Calculated properties

compound & case & theory & remark & result \\
\hline
Si(100)-(2×1), with one H on each dimer atom & etch step (*Si)2(*SiH)SiF + HF(g) → (*Si)(*SiH)SiF2 + *SiH (HF breaking the Si-Si back bond; biaxially strained by -2%), 1.14 nm² cell & transition-state theory on r2SCAN+rVV10 & this method missed its lab check on barriers & log₁₀ of the barrier-crossing rate (s⁻¹ per free site) from the gas phase at 25 °C and 1 Torr -15.8; log₁₀ of the barrier-crossing rate (s⁻¹ per free site) from the gas phase at 250 °C and 1 Torr -7.7; log₁₀ of the barrier-crossing rate (s⁻¹ per free site) from the gas phase at 600 °C and 1 Torr -3.3; log10(k/s⁻¹) for barrier crossing from the adsorbed state at 25 °C -11.9; log10(k/s⁻¹) for barrier crossing from the adsorbed state at 250 °C -1.4; log10(k/s⁻¹) for barrier crossing from the adsorbed state at 600 °C 4.2 \\
OH-covered a-SiO2 with 4.1 OH nm⁻² & reaction O-Si(nPr)Cl2* + H2O → O-Si(nPr)Cl(OH)* + HCl (co-reactant's ligand exchange; following O-H* + Si(nPr)Cl3 → O-Si(nPr)Cl2* + HCl; the grafted Si is bonded to one O of the surface), 1.45 nm² slab cell & transition-state theory on ωB97M-V//r2SCAN+rVV10 with a CCSD(T) cluster correction & r2SCAN+rVV10 missed its lab check on barriers; a lower path may exist; one patch of a glass that a learned potential made & log10 r (r in s⁻¹ per free site), from the gas phase at 1 Torr and 100 °C -5.3; log10 r (r in s⁻¹ per free site), from the gas phase at 1 Torr and 200 °C -3.9; log10 r (r in s⁻¹ per free site), from the gas phase at 1 Torr and 300 °C -3.0; log10 r (r in s⁻¹ per free site), from the gas phase at 1 Torr and 400 °C -2.4; log10(k/s⁻¹) from the adsorbed state at 100 °C -0.5; log10(k/s⁻¹) from the adsorbed state at 200 °C 2.0 \\